aqueous cleavage of the Si-Si bond of Si(BH3⁻)(SiH3)(OH)-SiH3 (a cluster model of silicon with boron) by HF2⁻, 3 further explicit waters, etchant at 1 mol/L, direct path with no adduct by B3LYP-D4/C-PCM (remark: this method missed its lab check; continuum solvation is poor at so high a charge) -> Gibbs free energy at 25 °C of the upper point relative to the lower point (points taken from the ωB97M-V barrier) 106.6 kJ/mol
aqueous Sn–O cleavage reaction between NH<sub>2</sub>OH (reacting at its O site) and Sn(OH)<sub>3</sub>-OSn(OH)<sub>3</sub> (a molecular model of SnO<sub>2</sub>), 3 further explicit waters, etchant at 1 mol/L, a path on which the metal first binds the new group by B3LYP-D4/C-PCM (remark: this method missed its lab check; the metal has fewer neighbors than in many solids, so may react far more easily than its film; the metal may hold too few waters; ωB97M-V's barriers on metals are below measured ones; forms with a further bridge, which can be much lower, were left out) -> Gibbs free energy at 25 °C of the upper point relative to the lower point (points taken from the ωB97M-V barrier) 46.4 kJ/mol
aqueous Si-Ge scission with HF<sub>2</sub>⁻ as the etching species (SiH(GeH<sub>3</sub>)(SiH<sub>3</sub>)-GeH<sub>3</sub> cluster for SiGe), 3 further explicit waters, etchant at 1 mol/L, associative path by B3LYP-D4/C-PCM (remark: this method missed its lab check; ωB97M-V's barriers for Ge and SiGe are far above those from measured etch rates) -> Gibbs free energy at 25 °C of the upper point relative to the lower point (points taken from the ωB97M-V barrier) 115.8 kJ/mol
aqueous oxidation of the Si-B bond of SiH2(OH)-BH3⁻ (a cluster model of boron-doped silicon) by HO2⁻, 3 further explicit waters, etchant at 1 mol/L, one-step oxidation by B3LYP-D4/C-PCM (remark: this method missed its lab check; continuum solvation is poor at so high a charge) -> Gibbs free energy at 25 °C of the upper point relative to the lower point (points taken from the ωB97M-V barrier) 84.7 kJ/mol
HO<sub>2</sub>⁻-induced Mo–O scission in MoO<sub>2</sub>(OH)-OMoO<sub>2</sub>OH (a cluster mimicking MoO<sub>3</sub>) in aqueous medium via a pathway that preserves the reagent's O–O bond, 3 further explicit waters, etchant at 1 mol/L, a path on which the metal first binds the new group by B3LYP-D4/C-PCM (remark: this method missed its lab check; the vibrations don't confirm a saddle; the metal has fewer neighbors than in many solids, so may react far more easily than its film; the metal may hold too few waters; ωB97M-V's barriers on metals are below measured ones; forms with a further bridge, which can be much lower, were left out) -> Gibbs free energy at 25 °C of the upper point relative to the lower point (points taken from the ωB97M-V barrier) 64.8 kJ/mol
aqueous Si-Ge scission with OH⁻ as the etching species (SiH(GeH<sub>3</sub>)F-GeH<sub>3</sub> cluster for SiGe), 3 further explicit waters, etchant at 1 mol/L, associative path by B3LYP-D4/C-PCM (remark: this method missed its lab check; rough, as its top isn't a saddle; ωB97M-V's barriers for Ge and SiGe are far above those from measured etch rates) -> Gibbs free energy at 25 °C of the upper point relative to the lower point (points taken from the ωB97M-V barrier) 41.7 kJ/mol
Si–C bond cleavage by aqueous F⁻ in the low-k organosilicate cluster model Si(OSiH<sub>3</sub>)<sub>3</sub>-CH<sub>3</sub>, 3 further explicit waters, etchant at 1 mol/L, associative path by B3LYP-D4/C-PCM (remark: this method missed its lab check; B3LYP-D4 and ωB97M-V disagree, so the saddle may be misplaced) -> Gibbs free energy at 25 °C of the upper point relative to the lower point (points taken from the ωB97M-V barrier) 229.9 kJ/mol
Si(CH<sub>3</sub>)(OH)<sub>2</sub>–OSiH<sub>3</sub> + H<sub>3</sub>PO<sub>4</sub> (aqueous Si–O cleavage, low-k organosilicate cluster model), 3 further explicit waters, etchant at 1 mol/L, associative path by B3LYP-D4/C-PCM (remark: this method missed its lab check) -> Gibbs free energy at 25 °C of the upper point relative to the lower point (points taken from the ωB97M-V barrier) 87.8 kJ/mol
aqueous-phase reaction of F⁻ with Si(SiH<sub>3</sub>)<sub>2</sub>(OH)-SiH<sub>3</sub> (Si cluster model) that breaks the Si-Si bond, 1 further explicit water, etchant at 1 mol/L, associative path by B3LYP-D4/C-PCM (remark: this method missed its lab check; B3LYP-D4 and ωB97M-V disagree, so the saddle may be misplaced; with so few waters the separated reactants lie too high, so the etchant seems too reactive) -> Gibbs free energy at 25 °C of the upper point relative to the lower point (points taken from the ωB97M-V barrier) 60.6 kJ/mol
cleavage of the In–O bond by aqueous F⁻ in the In(OH)<sub>2</sub>(H<sub>2</sub>O)-OIn(OH)<sub>2</sub>(H<sub>2</sub>O) cluster model of In<sub>2</sub>O<sub>3</sub>, 3 further explicit waters, etchant at 1 mol/L, a path on which the metal first binds the new group by B3LYP-D4/C-PCM (remark: this method missed its lab check; the metal has fewer neighbors than in many solids, so may react far more easily than its film; the metal may hold too few waters; ωB97M-V's barriers on metals are below measured ones; forms with a further bridge, which can be much lower, were left out) -> Gibbs free energy at 25 °C of the upper point relative to the lower point (points taken from the ωB97M-V barrier) 35.0 kJ/mol
Si–O bond cleavage by aqueous OH⁻ in the low-k organosilicate cluster model Si(CH<sub>3</sub>)<sub>2</sub>(OH)-OSi(OH)<sub>3</sub>, 3 further explicit waters, etchant at 1 mol/L, associative path by B3LYP-D4/C-PCM (remark: this method missed its lab check) -> Gibbs free energy at 25 °C of the upper point relative to the lower point (points taken from the ωB97M-V barrier) 96.2 kJ/mol
the aqueous oxidation of the Ge-Te bond of GeH2(OH)-TeGeH3 (a cluster model of GeTe) by H2O2, 3 further explicit waters, etchant at 1 mol/L, multistep oxidation by B3LYP-D4/C-PCM (remark: this method missed its lab check; B3LYP-D4 and ωB97M-V disagree, so the saddle may be misplaced) -> Gibbs free energy at 25 °C of the upper point relative to the lower point (points taken from the ωB97M-V barrier) 74.2 kJ/mol
breaking of the Ti-O bond in a cluster model of TiO<sub>2</sub>, Ti(OH)<sub>3</sub>-OTi(OH)<sub>3</sub>, by aqueous H<sub>2</sub>O<sub>2</sub> along a pathway that preserves the latter's O-O bond, 3 further explicit waters, etchant at 1 mol/L, a path on which the metal first binds the new group by B3LYP-D4/C-PCM (remark: this method missed its lab check; the metal has fewer neighbors than in many solids, so may react far more easily than its film; the metal may hold too few waters; ωB97M-V's barriers on metals are below measured ones; forms with a further bridge, which can be much lower, were left out) -> Gibbs free energy at 25 °C of the upper point relative to the lower point (points taken from the ωB97M-V barrier) 44.0 kJ/mol
cleavage of the In–P bond by HCl in water for the In(OH)<sub>2</sub>(H<sub>2</sub>O)-PH<sub>2</sub> cluster model of InP, 3 further explicit waters, etchant at 1 mol/L, its parts already together, a path on which the metal first binds the new group by B3LYP-D4/C-PCM (remark: this method missed its lab check; the metal has fewer neighbors than in many solids, so may react far more easily than its film; the metal may hold too few waters; ωB97M-V's barriers on metals are below measured ones) -> Gibbs free energy at 25 °C of the upper point relative to the lower point (points taken from the ωB97M-V barrier) 86.7 kJ/mol
oxidative attack by H<sub>2</sub>O<sub>2</sub> on the Si–H bond of Si(OH)F<sub>2</sub>-H in water, 3 further explicit waters, etchant at 1 mol/L, multistep oxidation by B3LYP-D4/C-PCM (remark: this method missed its lab check) -> Gibbs free energy at 25 °C of the upper point relative to the lower point (points taken from the ωB97M-V barrier) 78.0 kJ/mol
the aqueous cleavage of the Si-N bond of Si(OH)3-NH2 (a cluster model of silicon nitride) by OH⁻, 3 further explicit waters, etchant at 1 mol/L, associative path by B3LYP-D4/C-PCM (remark: this method missed its lab check; ωB97M-V's Si-N barriers are far below those from measured etch rates) -> Gibbs free energy at 25 °C of the upper point relative to the lower point (points taken from the ωB97M-V barrier) 58.9 kJ/mol
Si–Ge oxidation by ClO⁻(aq) in SiGe modeled as the SiH<sub>2</sub>(GeH<sub>3</sub>)-GeH<sub>3</sub> cluster, 3 further explicit waters, etchant at 1 mol/L, multistep oxidation by B3LYP-D4/C-PCM (remark: this method missed its lab check; ωB97M-V's barriers for Ge and SiGe are far above those from measured etch rates) -> Gibbs free energy at 25 °C of the upper point relative to the lower point (points taken from the ωB97M-V barrier) 53.8 kJ/mol
the aqueous cleavage of the Ge-Ge bond of GeH2(OH)-GeH3 (a cluster model of germanium) by OH⁻, 3 further explicit waters, etchant at 1 mol/L, associative path by B3LYP-D4/C-PCM (remark: this method missed its lab check; ωB97M-V's barriers for Ge and SiGe are far above those from measured etch rates) -> Gibbs free energy at 25 °C of the upper point relative to the lower point (points taken from the ωB97M-V barrier) 82.7 kJ/mol
aqueous cleavage of the Si-O bond of Si(OSi(OH)3)2F-OSi(OH)3 (a cluster model of SiO2) by F⁻, 3 further explicit waters, etchant at 1 mol/L, associative path by B3LYP-D4/C-PCM (remark: this method missed its lab check) -> Gibbs free energy at 25 °C of the upper point relative to the lower point (points taken from the ωB97M-V barrier) 83.8 kJ/mol
Si–C bond cleavage by aqueous F⁻ in the low-k organosilicate cluster model Si(OH)F<sub>2</sub>-CH<sub>3</sub>, 3 further explicit waters, etchant at 1 mol/L, associative path by B3LYP-D4/C-PCM (remark: this method missed its lab check) -> Gibbs free energy at 25 °C of the upper point relative to the lower point (points taken from the ωB97M-V barrier) 179.3 kJ/mol
the aqueous cleavage of the B-F bond of [BF3-F]⁻ by acid hydrolysis with H3O⁺, 3 further explicit waters, etchant at 1 mol/L, direct path with no adduct by B3LYP-D4/C-PCM (remark: this method missed its lab check) -> Gibbs free energy at 25 °C of the upper point relative to the lower point (points taken from the ωB97M-V barrier) 125.3 kJ/mol
aqueous cleavage of the Si-O bond of Si(CH3)-O at a corner of the cage Si4O6, whose other corners bear H (a cluster model of a low-k organosilicate) by H3PO4, 3 further explicit waters, etchant at 1 mol/L, associative path by B3LYP-D4/C-PCM (remark: this method missed its lab check) -> Gibbs free energy at 25 °C of the upper point relative to the lower point (points taken from the ωB97M-V barrier) 60.8 kJ/mol
Si(CH<sub>3</sub>)<sub>3</sub>–OSiH<sub>3</sub> + H<sub>2</sub>SO<sub>4</sub> (aqueous Si–O cleavage, low-k organosilicate cluster model), 3 further explicit waters, etchant at 1 mol/L, its parts already together, direct path with no adduct by B3LYP-D4/C-PCM (remark: this method missed its lab check) -> Gibbs free energy at 25 °C of the upper point relative to the lower point (points taken from the ωB97M-V barrier) 97.0 kJ/mol
aqueous Si-Si bond oxidation reaction Si(OH)<sub>3</sub>-SiH<sub>3</sub> + Cl<sub>2</sub> (cluster model of silicon), 3 further explicit waters, etchant at 1 mol/L, one-step oxidation by B3LYP-D4/C-PCM (remark: this method missed its lab check) -> Gibbs free energy at 25 °C of the upper point relative to the lower point (points taken from the ωB97M-V barrier) 62.7 kJ/mol
Si–N bond cleavage in Si(OH)<sub>2</sub>F-NHSiH<sub>3</sub> (silicon nitride cluster model) via acid hydrolysis with aqueous H<sub>3</sub>O⁺, 3 further explicit waters, etchant at 1 mol/L, associative path by B3LYP-D4/C-PCM (remark: this method missed its lab check; ωB97M-V's Si-N barriers are far below those from measured etch rates) -> Gibbs free energy at 25 °C of the upper point relative to the lower point (points taken from the ωB97M-V barrier) 53.0 kJ/mol
the aqueous cleavage of the Al-O bond of AlF2(H2O)-OAl(OH)2(H2O) (a cluster model of Al2O3) by water, 3 further explicit waters, in pure water, hydrolysis by B3LYP-D4/C-PCM (remark: this method missed its lab check; the metal has fewer neighbors than in many solids, so may react far more easily than its film; the metal may hold too few waters; ωB97M-V's barriers on metals are below measured ones; forms with a further bridge, which can be much lower, were left out) -> Gibbs free energy at 25 °C of the upper point relative to the lower point (points taken from the ωB97M-V barrier) 48.8 kJ/mol
aqueous cleavage of the Si-O bond of Si(OH)3-OC2H5 (a cluster model of deposited SiO2) by acid hydrolysis with H3O⁺, 3 further explicit waters, etchant at 1 mol/L, associative path by B3LYP-D4/C-PCM (remark: this method missed its lab check; probably too high, as the hydronium must stay beside the bond) -> Gibbs free energy at 25 °C of the upper point relative to the lower point (points taken from the ωB97M-V barrier) 75.2 kJ/mol
the aqueous cleavage of the W-O bond of WO2(OH)-OWO2OH (a cluster model of WO3) by OH⁻, 3 further explicit waters, etchant at 1 mol/L, hydrolysis by B3LYP-D4/C-PCM (remark: this method missed its lab check; the metal has fewer neighbors than in many solids, so may react far more easily than its film; the metal may hold too few waters; ωB97M-V's barriers on metals are below measured ones; forms with a further bridge, which can be much lower, were left out) -> Gibbs free energy at 25 °C of the upper point relative to the lower point (points taken from the ωB97M-V barrier) 37.2 kJ/mol
the aqueous cleavage of the Si-O bond of Si(OSiH3)2(CH3)-OSiH3 (a cluster model of a low-k organosilicate) by H3PO4, 3 further explicit waters, etchant at 1 mol/L, associative path by B3LYP-D4/C-PCM (remark: this method missed its lab check) -> Gibbs free energy at 25 °C of the upper point relative to the lower point (points taken from the ωB97M-V barrier) 90.8 kJ/mol
oxidation of the Si–Ge linkage in the SiGe model compound SiH(GeH<sub>3</sub>)(OH)–GeH<sub>3</sub> with AcOOH in H2O, 3 further explicit waters, etchant at 1 mol/L, multistep oxidation by B3LYP-D4/C-PCM (remark: this method missed its lab check; ωB97M-V's barriers for Ge and SiGe are far above those from measured etch rates) -> Gibbs free energy at 25 °C of the upper point relative to the lower point (points taken from the ωB97M-V barrier) 63.3 kJ/mol
the aqueous oxidation of the Ge-Si bond of GeH3-SiH3 (a cluster model of SiGe) by H2O2, 3 further explicit waters, etchant at 1 mol/L, multistep oxidation by B3LYP-D4/C-PCM (remark: this method missed its lab check; ωB97M-V's barriers for Ge and SiGe are far above those from measured etch rates) -> Gibbs free energy at 25 °C of the upper point relative to the lower point (points taken from the ωB97M-V barrier) 130.0 kJ/mol
aqueous cleavage of the Si-N bond of Si(NH2)2F-NHSiH3 (a cluster model of silicon nitride) by water (helped by acetic acid), 3 further explicit waters, etchant at 1 mol/L, associative path by B3LYP-D4/C-PCM (remark: this method missed its lab check; probably overstates the barrier, as another protonated group would leave first; ωB97M-V's Si-N barriers are far below those from measured etch rates) -> Gibbs free energy at 25 °C of the upper point relative to the lower point (points taken from the ωB97M-V barrier) 32.9 kJ/mol